* Ti2Nb5Mo [I4/mmm], Ta atom occupying a Nb lattice site (Ta(Nb)) (8-fold site), 20% Ta: r2SCAN density of states within about 0.4 eV of the Fermi energy 1.415 states/eV per atom
* PdAu3Cu3Sn5 [Cm], neutral Cu vacancy (next to 1 Au, 1 Cu, 1 Pd and 5 Sn), 36-atom cell: HSE12s density of states within about 0.4 eV of the Fermi energy 0.330 states/eV per atom
* BaCaRh2Ge2 [P4mm], neutral Rh-on-Ge antisite (site 1 of 2), 24-atom cell: LDA density of states within about 0.4 eV of the Fermi energy 0.544 states/eV per atom
* Ti3Nb3Si4 [Amm2], Hf atom occupying a Ti lattice site (Hf(Ti)) (6-fold site), 1 in 9: PBEsol density of states within about 0.4 eV of the Fermi energy 0.416 states/eV per atom
* Ca2ZnGa3Al4 [P-4m2]: LDA (remark: doubtful) density of states within about 0.4 eV of the Fermi energy 0.243 states/eV per atom
* W, substitutional Al impurity (Al(W)), 1 in 32: optB88-vdW density of states within about 0.4 eV of the Fermi energy 0.440 states/eV per atom
* NaRuBi2O6 [R3], neutral Bi vacancy (V(Bi)) (site 1 of 2), 30-atom cell: rev-vdW-DF2 density of states within about 0.4 eV of the Fermi energy 0.495 states/eV per atom
* Ir3Pt [I4/mmm], Cu atom occupying a Pt lattice site (Cu(Pt)), 1 in 8: HISS density of states within about 0.4 eV of the Fermi energy 0.668 states/eV per atom
* ZrTe [P-6m2]: MS2 density of states within about 0.4 eV of the Fermi energy 0.257 states/eV per atom
* RuFeP2 [Pmc21], neutral P-on-Ru antisite defect (P(Ru)), 32-atom cell: r2SCAN density of states within about 0.4 eV of the Fermi energy 0.368 states/eV per atom, degree of spin polarisation around EF -11.17 %, total spin moment ms of the cell 2.157 μB, max. atomic spin moment ms 0.856 μB
* Ti3Pt [Pm-3n], Zn atom occupying a Pt lattice site (Zn(Pt)), 1 in 8: rVV10 density of states within about 0.4 eV of the Fermi energy 1.248 states/eV per atom
* MgTi2Pt2 [P4/mbm], neutral Mg-on-Ti antisite defect (Mg(Ti)), 30-atom cell: r²SCAN+SOC density of states within about 0.4 eV of the Fermi energy 0.644 states/eV per atom
* ordered PuSb0.75P0.25 [Pm-3m]: MGGAC density of states within about 0.4 eV of the Fermi energy 0.631 states/eV per atom, degree of spin polarisation around EF 87.31 %, max. atomic spin moment ms 5.095 μB
* Bi4S3OTe2 [C222]: HSE06 density of states within about 0.4 eV of the Fermi energy 0.290 states/eV per atom
* Ca2ScAg3 [P4/mmm], Pd atom occupying an Ag lattice site (Pd(Ag)) (13-fold site), 8.33% Pd: r2SCAN density of states within about 0.4 eV of the Fermi energy 0.667 states/eV per atom
* ZrRh3Ge2 [P63/mmc], Ga substituting for Ge, 1 in 12: optB86b-vdW density of states within about 0.4 eV of the Fermi energy 0.364 states/eV per atom
* NiCu7Zn4 [P-1]: AM05 density of states within about 0.4 eV of the Fermi energy 0.336 states/eV per atom
* Fe4Co [P-3m1], Ni atom occupying a Fe lattice site (Ni(Fe)) (site 3 of 4), 12.5% Ni: optB86b-vdW density of states within about 0.4 eV of the Fermi energy 1.398 states/eV per atom, degree of spin polarisation around EF -39.82 %, total spin moment ms of the cell 21.68 μB, max. atomic spin moment ms 2.532 μB
* Au2Al [Cmc21], neutral Au vacancy (10-fold site), 36-atom cell: HSE06 density of states within about 0.4 eV of the Fermi energy 0.262 states/eV per atom
* SnGeSe4, Sb substituting for Sn in a sheet, 16.7% Sb: r2SCAN density of states within about 0.4 eV of the Fermi energy 0.169 states/eV per atom
* NbMoS2Se2 [P-6m2]: TPSS density of states within about 0.4 eV of the Fermi energy 0.491 states/eV per atom
* D022 TaAl3, Ir atom occupying a Ta lattice site (Ir(Ta)), 1 in 9: PBEsol density of states within about 0.4 eV of the Fermi energy 0.238 states/eV per atom
* Mo6GaSi [Pm-3]: HSE06 density of states within about 0.4 eV of the Fermi energy 0.386 states/eV per atom
* PtAu5Sn6Sb6 [P1], far pair: HSE06 (remark: doubtful) density of states within about 0.4 eV of the Fermi energy 0.424 states/eV per atom
* B2 PdAl: rev-vdW-DF2 density of states within about 0.4 eV of the Fermi energy 0.341 states/eV per atom
* V4AuAlB2 [Amm2]: r²SCAN+D3(BJ) density of states within about 0.4 eV of the Fermi energy 0.506 states/eV per atom
* Mg9GaSn2 [P4/mmm], In substituting for Sn, 1 in 8: r²SCAN+D3(BJ)-ATM density of states within about 0.4 eV of the Fermi energy 0.357 states/eV per atom
* spinel Mg2VO4, In atom occupying a Mg lattice site (In(Mg)), 1 in 8: optB86b-vdW+U density of states within about 0.4 eV of the Fermi energy 0.141 states/eV per atom, degree of spin polarisation around EF 99.96 %, total spin moment ms of the cell 5 μB, max. atomic spin moment ms 1.442 μB
* fluorite-type PtSn2 [Fm-3m], Ta substituting for Pt, 1 in 8: r²SCAN-L density of states within about 0.4 eV of the Fermi energy 0.439 states/eV per atom
* Hf2Zr2Al3 [P6/mmm], Ta atom occupying a Zr lattice site (Ta(Zr)), 1 in 12: MS-B86bl density of states within about 0.4 eV of the Fermi energy 0.561 states/eV per atom
* TiAl3 [I4/mmm], Zr substituting for Ti (site 1 of 2), 12.5% Zr: r2SCAN density of states within about 0.4 eV of the Fermi energy 0.351 states/eV per atom
* α-CTa2 [P-3m1]: PBEsol density of states within about 0.4 eV of the Fermi energy 0.300 states/eV per atom